Computed values

GaS (R-3m), Cd substituting for Ga, 1 in 14 | rMS-RPBEl (remark: doubtful: it includes the strain energy of another functional's geometry) | substitution energy: 1.4 eV
NbMoRu6 (P4/mmm) | DFT-HSE06 | DOS near E_F (about ±0.4 eV): 0.803 states/eV per atom
zinc aluminate spinel | evGW0@r²SCAN | computed widest DOS gap near the Fermi level E_F: 7.180 eV | computed electronic gap between occupied and empty levels: 7.180 eV
Mo3 Ta2 (101) surface (P4/mmm), 12.5 Å film | DFT-r2SCAN | DOS near E_F (about ±0.2 eV): 0.770 states/eV per atom